Relaxed structures from a DFT study of Mn at the coincidence interface of Rh(111) with N-terminated TiN(111)

They can include metastable forms and reference structures, such as a clean host or a free molecule. Learned potentials proposed many of the starting structures, and made any amorphous part.

A periodic cell (MnN52Rh95Ti39, net moment 2.3 μB), relaxed in r2SCAN with the first 42 atoms held:
187
Lattice="10.7495 0 0 -5.3747 9.3093 0 -5.3747 3.1031 21.6533" pbc="T T T"
Ti 5.374 3.112 17.783
Ti -2.484 3.81 17.783
Ti 0.38 4.551 17.793
Ti 3.301 5.223 17.793
Ti -4.519 5.936 17.786
Ti -1.626 6.723 17.834
Ti 1.259 7.416 17.793
Ti -6.606 8.067 17.834
Ti -0.823 9.596 17.786
Ti -8.7 10.267 17.783
Ti -5.842 10.967 17.786
Ti -2.952 11.709 17.834
Ti -3.728 8.833 17.927
N 0.761 2.892 18.72
N 3.7 3.566 18.724
N -1.254 5.034 18.724
N 1.647 5.73 18.673
N -6.202 6.382 18.72
N -0.368 7.916 18.72
N 2.494 8.59 18.724
N -3.282 7.118 18.843
N -5.437 9.304 18.843
N -2.466 10.077 18.843
N -4.146 4.289 18.853
N 0.416 10.743 18.853
N -7.455 11.467 18.853
Rh -2.357 3.338 20.601
Rh 0.396 3.372 20.629
Rh 3.08 3.438 20.626
Rh -5.03 3.458 20.601
Rh -1.055 5.634 20.626
Rh -6.436 5.826 20.629
Rh -3.788 5.757 20.551
Rh -2.447 7.959 20.623
Rh 0.23 7.992 20.629
Rh -7.835 8.117 20.626
Rh -5.126 8.16 20.623
Rh -1.035 10.319 20.551
Rh -9.172 10.393 20.601
Rh -6.362 10.422 20.551
Rh -3.612 10.38 20.623
Rh 1.647 5.73 20.652
Rh 2.972 1.825 1.137
Rh 0.286 1.857 1.139
Rh 1.608 4.16 1.133
Rh -2.401 6.529 1.145
Rh 0.304 6.544 1.133
Rh 3.021 6.48 1.133
Rh 5.677 6.487 1.137
Rh -1.03 8.84 1.139
Rh 4.361 8.83 1.138
Rh 5.682 1.845 1.159
Rh 8.365 1.856 1.16
Rh 4.317 4.138 1.155
Rh -1.067 4.208 1.157
Rh 7.013 4.174 1.159
Rh -3.73 8.832 1.16
Rh 1.684 8.838 1.155
Rh -1.043 1.067 3.336
Rh 1.641 1.073 3.327
Rh 4.327 1.076 3.335
Rh 7.019 1.068 3.346
Rh -2.384 3.404 3.345
Rh 0.304 3.402 3.327
Rh 2.98 3.402 3.345
Rh 5.669 3.401 3.342
Rh -3.728 5.732 3.339
Rh -1.037 5.734 3.346
Rh 1.645 5.729 3.33
Rh 4.327 5.73 3.326
Rh 2.99 8.048 3.342
Rh -5.073 8.054 3.328
Rh -2.386 8.059 3.333
Rh 0.301 8.052 3.328
Rh -1.049 2.617 5.527
Rh 1.64 2.619 5.532
Rh 4.33 2.624 5.543
Rh 7.015 2.625 5.538
Rh -2.391 4.948 5.543
Rh 0.293 4.948 5.519
Rh 2.993 4.946 5.526
Rh 5.688 4.956 5.511
Rh -3.729 7.279 5.539
Rh -1.046 7.283 5.534
Rh 1.642 7.282 5.526
Rh 4.335 7.275 5.534
Rh -5.076 9.603 5.537
Rh -2.39 9.601 5.527
Rh 0.293 9.615 5.529
Rh 2.985 9.61 5.541
Rh 0.311 1.824 7.727
Rh 8.352 1.808 7.738
Rh 2.982 1.868 7.734
Rh 5.632 1.873 7.738
Rh -1.02 4.144 7.714
Rh 1.656 4.174 7.712
Rh 4.334 4.206 7.727
Rh 7.047 4.19 7.736
Rh -2.376 6.492 7.733
Rh 0.296 6.49 7.709
Rh 2.977 6.502 7.712
Rh 5.687 6.522 7.728
Rh -3.733 8.829 7.703
Rh -1.079 8.833 7.73
Rh 1.597 8.823 7.716
Rh 4.314 8.82 7.727
Rh -2.338 3.294 9.906
Rh 0.381 3.335 9.883
Mn 3.079 3.473 9.942
Rh 5.726 3.493 9.89
Rh -1.022 5.626 9.889
Rh 1.654 5.715 9.869
Rh 4.343 5.839 9.887
Rh -2.438 8.002 9.918
Rh 0.205 8.014 9.895
Rh -5.104 8.123 9.92
Rh 2.886 8.084 9.89
Rh -3.686 10.369 9.903
Rh 1.51 10.385 9.906
Rh -3.678 5.693 9.973
Rh -6.475 10.347 9.962
Rh -1.078 10.461 9.965
N -2.016 2.16 11.679
N -4.175 4.345 11.673
N -3.31 7.177 11.669
N -5.373 9.308 11.669
N -2.495 10.036 11.66
N 0.386 10.698 11.685
N 0.818 2.882 11.793
N 3.64 3.551 11.797
N -1.251 5.079 11.799
N 4.545 6.429 11.795
N -0.405 7.899 11.796
N 2.533 8.572 11.798
N 1.651 5.723 11.852
Ti 7.026 2.632 12.599
Ti 4.119 1.871 12.73
Ti -0.842 3.394 12.683
Ti 4.917 4.741 12.674
Ti -2.933 5.528 12.736
Ti -0.006 6.241 12.725
Ti 2.911 6.911 12.727
Ti -4.97 7.654 12.737
Ti -2.08 8.354 12.734
Ti 0.872 9.066 12.686
Ti -6.988 9.806 12.735
Ti -4.13 10.507 12.733
Ti 2.027 4.051 12.773
N 5.375 3.105 14.019
N -2.494 3.818 14.019
N 2.062 10.277 14.022
N 2.472 2.376 14.072
N 0.399 4.538 14.09
N 3.306 5.252 14.089
N -4.551 5.976 14.05
N -1.669 6.696 14.066
N 1.236 7.408 14.086
N -6.608 8.123 14.067
N -3.727 8.835 14.059
N -0.844 9.555 14.053
N -5.788 10.976 14.054
Ti -4.145 4.284 15.23
Ti 0.424 10.748 15.232
Ti -7.461 11.474 15.231
Ti 0.797 2.846 15.27
Ti 3.722 3.556 15.261
Ti -1.27 5.024 15.256
Ti 1.647 5.735 15.267
Ti -6.183 6.436 15.26
Ti -3.31 7.18 15.288
Ti -0.426 7.909 15.26
Ti 2.496 8.615 15.257
Ti -5.369 9.299 15.288
Ti -2.504 10.026 15.288
N 2.058 4.056 16.436
N -0.011 6.214 16.435
N 2.893 6.927 16.435
N -3.728 2.629 16.459
N -0.848 3.341 16.454
N 4.965 4.767 16.453
N -2.908 5.485 16.464
N -4.959 7.646 16.499
N -2.082 8.36 16.498
N 0.823 9.085 16.452
N -7.04 9.798 16.464
N -4.142 10.495 16.5
N -1.237 11.22 16.466

A periodic cell (MnN52Rh95Ti39, net moment 2.5 μB), relaxed in r2SCAN with the first 42 atoms held:
187
Lattice="10.7495 0 0 -5.3747 9.3093 0 -5.3747 3.1031 21.6533" pbc="T T T"
Ti 5.374 3.112 17.783
Ti -2.484 3.81 17.783
Ti 0.38 4.551 17.793
Ti 3.301 5.223 17.793
Ti -4.519 5.936 17.786
Ti -1.626 6.723 17.834
Ti 1.259 7.416 17.793
Ti -6.606 8.067 17.834
Ti -0.823 9.596 17.786
Ti -8.7 10.267 17.783
Ti -5.842 10.967 17.786
Ti -2.952 11.709 17.834
Ti -3.728 8.833 17.927
N 0.761 2.892 18.72
N 3.7 3.566 18.724
N -1.254 5.034 18.724
N 1.647 5.73 18.673
N -6.202 6.382 18.72
N -0.368 7.916 18.72
N 2.494 8.59 18.724
N -3.282 7.118 18.843
N -5.437 9.304 18.843
N -2.466 10.077 18.843
N -4.146 4.289 18.853
N 0.416 10.743 18.853
N -7.455 11.467 18.853
Rh -2.357 3.338 20.601
Rh 0.396 3.372 20.629
Rh 3.08 3.438 20.626
Rh -5.03 3.458 20.601
Rh -1.055 5.634 20.626
Rh -6.436 5.826 20.629
Rh -3.788 5.757 20.551
Rh -2.447 7.959 20.623
Rh 0.23 7.992 20.629
Rh -7.835 8.117 20.626
Rh -5.126 8.16 20.623
Rh -1.035 10.319 20.551
Rh -9.172 10.393 20.601
Rh -6.362 10.422 20.551
Rh -3.612 10.38 20.623
Rh 1.647 5.73 20.652
Rh 2.974 1.827 1.137
Rh 0.29 1.86 1.145
Rh 1.611 4.162 1.133
Rh -2.398 6.532 1.137
Rh 0.307 6.548 1.133
Rh 3.024 6.482 1.133
Rh 5.679 6.489 1.138
Rh -1.026 8.843 1.139
Rh 4.363 8.832 1.139
Rh 5.685 1.847 1.159
Rh 8.369 1.858 1.16
Rh 4.32 4.141 1.155
Rh -1.064 4.209 1.155
Rh 7.016 4.176 1.159
Rh -3.729 8.835 1.159
Rh 1.687 8.84 1.155
Rh -1.04 1.069 3.34
Rh 1.647 1.075 3.331
Rh 4.332 1.079 3.333
Rh 7.023 1.071 3.344
Rh -2.379 3.409 3.344
Rh 0.307 3.408 3.331
Rh 2.985 3.406 3.341
Rh 5.675 3.407 3.345
Rh -3.721 5.737 3.337
Rh -1.035 5.74 3.339
Rh 1.649 5.732 3.328
Rh 4.333 5.734 3.329
Rh -5.068 8.056 3.329
Rh -2.381 8.06 3.326
Rh 0.305 8.055 3.331
Rh 2.995 8.051 3.34
Rh -1.043 2.621 5.527
Rh 1.644 2.623 5.532
Rh 4.339 2.625 5.538
Rh 7.024 2.628 5.538
Rh 0.3 4.945 5.512
Rh -2.384 4.956 5.541
Rh 2.997 4.955 5.524
Rh 5.689 4.956 5.527
Rh -3.72 7.286 5.54
Rh -1.037 7.292 5.536
Rh 1.645 7.288 5.524
Rh 4.341 7.282 5.534
Rh -5.07 9.608 5.542
Rh -2.392 9.615 5.52
Rh 0.3 9.617 5.529
Rh 2.994 9.615 5.535
Rh 0.322 1.827 7.732
Rh 8.364 1.81 7.738
Rh 2.996 1.868 7.723
Rh 5.653 1.877 7.734
Rh -3.684 4.201 7.738
Rh -1.01 4.152 7.711
Rh 1.655 4.187 7.705
Rh 4.353 4.219 7.713
Rh -5.05 6.536 7.731
Rh -2.358 6.503 7.733
Rh 0.305 6.51 7.718
Rh 2.984 6.515 7.709
Rh -3.714 8.835 7.709
Rh -1.055 8.835 7.741
Rh 1.608 8.829 7.713
Rh 4.323 8.826 7.73
Rh -2.324 3.3 9.901
Rh 0.383 3.349 9.892
Rh 3.066 3.469 9.892
Rh 5.75 3.507 9.901
Rh -1.015 5.633 9.886
Rh 1.66 5.728 9.859
Rh 4.353 5.831 9.891
Rh -2.4 8.015 9.911
Mn 0.205 8.003 9.938
Rh -5.092 8.128 9.921
Rh 2.892 8.084 9.889
Rh -3.65 10.38 9.919
Rh 1.524 10.385 9.895
Rh -1.043 10.465 9.941
Rh -3.659 5.718 9.973
Rh -6.471 10.344 9.967
N -2.025 2.155 11.68
N -4.179 4.341 11.68
N -3.307 7.171 11.666
N -5.382 9.302 11.666
N -2.498 10.022 11.668
N 0.382 10.681 11.683
N 0.796 2.87 11.794
N 3.66 3.543 11.801
N -1.256 5.079 11.799
N 1.642 5.733 11.843
N 4.542 6.427 11.795
N -0.387 7.9 11.79
N 2.5 8.572 11.797
Ti 7.015 2.625 12.589
Ti 4.115 1.86 12.731
Ti -0.854 3.391 12.685
Ti 2.031 4.045 12.726
Ti 4.914 4.738 12.687
Ti -2.938 5.522 12.735
Ti -0.011 6.239 12.723
Ti 2.905 6.915 12.723
Ti -4.975 7.648 12.733
Ti -2.083 8.349 12.734
Ti 0.863 9.073 12.745
Ti -6.999 9.798 12.73
Ti -4.136 10.502 12.734
N 5.373 3.1 14.023
N -2.498 3.817 14.02
N 2.062 10.278 14.027
N 2.466 2.377 14.067
N 0.398 4.536 14.084
N 3.301 5.249 14.084
N -4.551 5.977 14.054
N -1.671 6.694 14.066
N 1.233 7.403 14.091
N -6.613 8.12 14.065
N -3.728 8.831 14.056
N -0.848 9.55 14.058
N -5.793 10.971 14.053
Ti -4.148 4.282 15.23
Ti 0.42 10.75 15.24
Ti -7.466 11.469 15.229
Ti 0.796 2.848 15.261
Ti 3.715 3.554 15.258
Ti -1.274 5.024 15.259
Ti 1.646 5.732 15.259
Ti -6.185 6.435 15.261
Ti -3.313 7.179 15.289
Ti -0.43 7.903 15.266
Ti 2.497 8.61 15.265
Ti -5.369 9.297 15.286
Ti -2.502 10.023 15.286
N 2.056 4.053 16.434
N -0.013 6.211 16.435
N 2.892 6.924 16.436
N -3.729 2.629 16.461
N -0.847 3.34 16.451
N 4.961 4.766 16.452
N -2.908 5.483 16.464
N -4.961 7.644 16.498
N -2.084 8.36 16.5
N 0.822 9.084 16.454
N -7.04 9.797 16.466
N -4.144 10.495 16.497
N -1.24 11.22 16.466

A periodic cell (MnN52Rh95Ti39, net moment 2.2 μB), relaxed in r2SCAN with the first 42 atoms held:
187
Lattice="10.7495 0 0 -5.3747 9.3093 0 -5.3747 3.1031 21.6533" pbc="T T T"
Ti 5.374 3.112 17.783
Ti -2.484 3.81 17.783
Ti 0.38 4.551 17.793
Ti 3.301 5.223 17.793
Ti -4.519 5.936 17.786
Ti -1.626 6.723 17.834
Ti 1.259 7.416 17.793
Ti -6.606 8.067 17.834
Ti -0.823 9.596 17.786
Ti -8.7 10.267 17.783
Ti -5.842 10.967 17.786
Ti -2.952 11.709 17.834
Ti -3.728 8.833 17.927
N 0.761 2.892 18.72
N 3.7 3.566 18.724
N -1.254 5.034 18.724
N 1.647 5.73 18.673
N -6.202 6.382 18.72
N -0.368 7.916 18.72
N 2.494 8.59 18.724
N -3.282 7.118 18.843
N -5.437 9.304 18.843
N -2.466 10.077 18.843
N -4.146 4.289 18.853
N 0.416 10.743 18.853
N -7.455 11.467 18.853
Rh -2.357 3.338 20.601
Rh 0.396 3.372 20.629
Rh 3.08 3.438 20.626
Rh -5.03 3.458 20.601
Rh -1.055 5.634 20.626
Rh -6.436 5.826 20.629
Rh -3.788 5.757 20.551
Rh -2.447 7.959 20.623
Rh 0.23 7.992 20.629
Rh -7.835 8.117 20.626
Rh -5.126 8.16 20.623
Rh -1.035 10.319 20.551
Rh -9.172 10.393 20.601
Rh -6.362 10.422 20.551
Rh -3.612 10.38 20.623
Rh 1.647 5.73 20.652
Rh 2.974 1.828 1.136
Rh 0.29 1.858 1.141
Rh 1.611 4.163 1.133
Rh -2.4 6.533 1.136
Rh 0.307 6.548 1.13
Rh 3.023 6.482 1.133
Rh 5.678 6.489 1.138
Rh -1.027 8.844 1.142
Rh 4.363 8.83 1.138
Rh 5.683 1.848 1.158
Rh 8.367 1.858 1.161
Rh 4.319 4.142 1.156
Rh -1.065 4.212 1.157
Rh 7.013 4.176 1.159
Rh -3.729 8.834 1.158
Rh 1.687 8.84 1.154
Rh -1.04 1.071 3.334
Rh 1.643 1.079 3.321
Rh 4.33 1.078 3.336
Rh 7.024 1.074 3.338
Rh -2.381 3.409 3.344
Rh 0.306 3.407 3.327
Rh 2.983 3.405 3.343
Rh 5.673 3.407 3.346
Rh -3.722 5.739 3.337
Rh -1.037 5.736 3.331
Rh 1.646 5.734 3.332
Rh 4.331 5.736 3.33
Rh -5.068 8.059 3.331
Rh -2.381 8.063 3.33
Rh 0.302 8.057 3.33
Rh 2.993 8.053 3.343
Rh -1.045 2.623 5.529
Rh 1.642 2.623 5.53
Rh 4.337 2.622 5.542
Rh 7.022 2.627 5.535
Rh -2.386 4.958 5.538
Rh 0.296 4.953 5.52
Rh 2.994 4.955 5.525
Rh 5.688 4.957 5.528
Rh -3.718 7.291 5.544
Rh -1.041 7.289 5.533
Rh 1.641 7.294 5.526
Rh 4.342 7.287 5.534
Rh -5.068 9.612 5.536
Rh -2.384 9.612 5.538
Rh 0.296 9.616 5.535
Rh 2.99 9.619 5.538
Rh 0.321 1.829 7.726
Rh 8.357 1.815 7.734
Rh 2.993 1.875 7.727
Rh 5.647 1.885 7.737
Rh -3.69 4.204 7.736
Rh -1.016 4.157 7.71
Rh 1.654 4.19 7.708
Rh 4.35 4.222 7.713
Rh -5.049 6.539 7.731
Rh -2.362 6.508 7.73
Rh 0.301 6.504 7.704
Rh 2.984 6.518 7.707
Rh -3.716 8.839 7.711
Rh 1.609 8.835 7.712
Rh 4.324 8.829 7.728
Mn -1.054 8.853 7.754
Rh -2.335 3.307 9.894
Rh 0.377 3.35 9.889
Rh 3.063 3.478 9.889
Rh 5.737 3.513 9.903
Rh -1.02 5.649 9.887
Rh 1.651 5.734 9.867
Rh 4.349 5.832 9.891
Rh -2.434 8.011 9.912
Rh 0.221 8.023 9.892
Rh -5.104 8.131 9.923
Rh 2.899 8.091 9.89
Rh -3.663 10.382 9.912
Rh 1.516 10.39 9.898
Rh -3.671 5.721 9.972
Rh -6.472 10.355 9.958
Rh -1.064 10.456 9.956
N -2.022 2.155 11.678
N -4.176 4.337 11.686
N -3.315 7.167 11.681
N -5.377 9.299 11.672
N -2.499 10.023 11.664
N 0.388 10.692 11.685
N 0.797 2.869 11.793
N 3.66 3.541 11.801
N -1.257 5.077 11.797
N 1.644 5.73 11.846
N 4.544 6.423 11.799
N -0.418 7.9 11.793
N 2.53 8.57 11.799
Ti 7.02 2.625 12.595
Ti 4.114 1.86 12.733
Ti -0.851 3.393 12.684
Ti 2.031 4.044 12.725
Ti 4.915 4.733 12.688
Ti -2.939 5.521 12.737
Ti -0.013 6.241 12.72
Ti 2.909 6.91 12.727
Ti -4.974 7.645 12.739
Ti -2.088 8.346 12.743
Ti 0.865 9.059 12.685
Ti -6.992 9.803 12.733
Ti -4.134 10.501 12.735
N 5.373 3.099 14.023
N -2.496 3.814 14.023
N 2.06 10.272 14.024
N 2.468 2.375 14.067
N 0.4 4.535 14.084
N 3.301 5.247 14.086
N -4.551 5.974 14.059
N -1.671 6.693 14.069
N 1.233 7.405 14.084
N -6.612 8.119 14.069
N -3.731 8.832 14.062
N -0.845 9.55 14.056
N -5.792 10.972 14.055
Ti -4.147 4.28 15.233
Ti 0.422 10.745 15.232
Ti -7.461 11.472 15.233
Ti 0.798 2.846 15.262
Ti 3.716 3.553 15.259
Ti -1.273 5.025 15.258
Ti 1.645 5.728 15.259
Ti -6.185 6.434 15.263
Ti -3.312 7.178 15.292
Ti -0.426 7.906 15.262
Ti 2.494 8.612 15.259
Ti -5.37 9.296 15.289
Ti -2.505 10.023 15.289
N 2.057 4.054 16.434
N -0.011 6.211 16.434
N 2.891 6.924 16.434
N -3.729 2.627 16.46
N -0.848 3.339 16.452
N 4.962 4.766 16.453
N -2.907 5.483 16.466
N -4.961 7.644 16.5
N -2.083 8.359 16.499
N 0.823 9.083 16.453
N -7.041 9.796 16.465
N -4.143 10.495 16.499
N -1.239 11.219 16.466

A slab (MnN52Rh95Ti39, net moment 0.1 μB), relaxed in r2SCAN with the first 42 atoms held:
187
Lattice="10.7495 0 0 -5.3747 9.3093 0 0 0 32.72" pbc="T T F"
Ti 4.55 0.288 12.48
Ti 7.422 0.958 12.477
Ti -0.469 1.658 12.48
Ti 2.421 2.4 12.529
Ti 5.373 3.112 12.477
Ti 8.263 3.81 12.477
Ti 0.378 4.551 12.488
Ti 3.299 5.223 12.488
Ti 6.228 5.936 12.48
Ti -1.627 6.724 12.529
Ti 1.257 7.416 12.488
Ti 4.141 8.067 12.529
Ti -3.73 8.833 12.622
N 0.759 2.892 13.415
N 3.698 3.566 13.418
N -1.256 5.034 13.418
N 1.645 5.73 13.367
N 4.545 6.382 13.415
N -0.37 7.916 13.415
N 2.493 8.59 13.418
N 2.907 0.768 13.537
N 5.789 1.435 13.547
N 8.667 2.158 13.547
N 6.601 4.289 13.547
N -3.284 7.118 13.537
N 5.31 9.304 13.537
Rh 4.339 1.011 15.246
Rh 9.76 1.114 15.246
Rh 6.96 5.757 15.246
Rh 1.761 1.071 15.317
Rh 6.95 1.084 15.296
Rh 8.39 3.339 15.296
Rh 0.394 3.373 15.324
Rh 3.078 3.438 15.32
Rh 5.717 3.459 15.296
Rh -1.057 5.635 15.32
Rh 1.645 5.73 15.347
Rh 4.311 5.826 15.324
Rh -2.448 7.959 15.317
Rh 0.228 7.992 15.324
Rh 2.913 8.118 15.32
Rh 5.621 8.16 15.317
N 10.744 -0.001 6.518
N 2.881 0.715 6.518
N 5.776 1.432 6.507
N 8.675 2.147 6.507
N 0.817 2.861 6.508
N 3.71 3.578 6.507
N 6.606 4.301 6.507
N -1.252 5.016 6.507
N 1.644 5.73 6.501
N 4.543 6.447 6.507
N -3.317 7.166 6.518
N -0.426 7.881 6.508
N 2.475 8.595 6.507
Ti 9.091 0.479 7.276
Ti 1.231 1.195 7.286
Ti 4.124 1.907 7.276
Ti 7.019 2.627 7.264
Ti -0.836 3.346 7.268
Ti 2.056 4.058 7.265
Ti 4.949 4.774 7.268
Ti -2.906 5.494 7.276
Ti -0.009 6.209 7.265
Ti 2.886 6.922 7.265
Ti 5.779 7.639 7.286
Ti -2.076 8.356 7.286
Ti 0.82 9.07 7.268
N 4.533 0.239 8.817
N 7.434 0.954 8.805
N -0.42 1.667 8.817
N 2.467 2.383 8.817
N 5.364 3.104 8.805
N 8.26 3.822 8.805
N 0.406 4.534 8.805
N 3.3 5.255 8.805
N 6.195 5.974 8.817
N -1.664 6.691 8.817
N 1.228 7.401 8.805
N 4.132 8.115 8.817
N -3.73 8.833 8.834
Ti 5.792 1.431 9.93
Ti 8.669 2.162 9.93
Ti 0.806 2.869 9.93
Ti 3.71 3.556 9.934
Ti 6.597 4.288 9.93
Ti -1.271 5.028 9.934
Ti 1.644 5.729 9.909
Ti 4.541 6.434 9.93
Ti -0.414 7.887 9.93
Ti 2.494 8.605 9.934
Ti 10.748 0 9.969
Ti 2.88 0.711 9.969
Ti -3.319 7.17 9.969
N -0.843 3.338 11.146
N 2.056 4.056 11.125
N 4.96 4.772 11.145
N -0.011 6.21 11.125
N 2.889 6.924 11.125
N 0.817 9.08 11.146
N 9.082 0.484 11.16
N 1.233 1.186 11.186
N 4.132 1.912 11.16
N 7.019 2.627 11.16
N -2.906 5.486 11.16
N 5.786 7.645 11.185
N -2.084 8.358 11.186
Rh 0.305 0.335 17.489
Rh 3.02 0.278 17.483
Rh 5.675 0.285 17.487
Rh 8.349 0.322 17.486
Rh -1.029 2.632 17.485
Rh 1.681 2.633 17.502
Rh 4.358 2.628 17.491
Rh 7.022 2.625 17.513
Rh -2.397 4.929 17.488
Rh 0.307 4.947 17.508
Rh 2.991 4.964 17.508
Rh 5.665 4.965 17.49
Rh -1.056 7.247 17.504
Rh -3.761 7.266 17.483
Rh 1.637 7.28 17.507
Rh 4.31 7.312 17.502
Rh 0.303 1.844 19.679
Rh 2.993 1.848 19.681
Rh 5.675 1.85 19.678
Rh 8.361 1.852 19.673
Rh -1.045 4.176 19.684
Rh 1.645 4.173 19.695
Rh 4.334 4.176 19.683
Rh 7.018 4.178 19.678
Rh -2.392 6.506 19.688
Rh 0.297 6.507 19.695
Rh 2.992 6.509 19.695
Rh 5.679 6.505 19.672
Rh -3.732 8.833 19.682
Rh -1.049 8.834 19.679
Rh 1.646 8.835 19.684
Rh 4.337 8.837 19.69
Rh 1.645 1.075 21.891
Rh 4.333 1.072 21.889
Rh 7.022 1.076 21.892
Rh 9.707 1.079 21.889
Rh 0.3 3.396 21.89
Rh 2.99 3.399 21.891
Rh 5.676 3.399 21.892
Rh 8.362 3.403 21.892
Rh -1.044 5.729 21.891
Rh 1.646 5.729 21.891
Rh 4.331 5.727 21.887
Rh 7.016 5.729 21.889
Rh -2.394 8.061 21.894
Rh 0.305 8.057 21.888
Rh 2.998 8.063 21.894
Rh 5.676 8.056 21.891
Mn 0.301 0.299 24.081
Rh 2.98 0.298 24.072
Rh 5.676 0.296 24.068
Rh 8.371 0.301 24.071
Rh -1.041 2.623 24.071
Rh 1.64 2.619 24.071
Rh 4.33 2.622 24.066
Rh 7.019 2.626 24.066
Rh -2.389 4.956 24.069
Rh 0.298 4.953 24.074
Rh 2.986 4.952 24.072
Rh 5.672 4.953 24.064
Rh -3.738 7.286 24.072
Rh -1.046 7.283 24.07
Rh 1.647 7.283 24.075
Rh 4.335 7.284 24.071
Rh 0.302 1.844 26.212
Rh 2.985 1.846 26.217
Rh 8.37 1.847 26.219
Rh 5.678 1.851 26.219
Rh -1.044 4.177 26.222
Rh 1.648 4.176 26.221
Rh 4.334 4.177 26.219
Rh 7.021 4.176 26.219
Rh -2.387 6.502 26.22
Rh 0.302 6.505 26.219
Rh 2.991 6.503 26.221
Rh 5.677 6.51 26.217
Rh -3.734 8.835 26.213
Rh -1.039 8.834 26.22
Rh 1.646 8.835 26.221
Rh 4.339 8.836 26.212
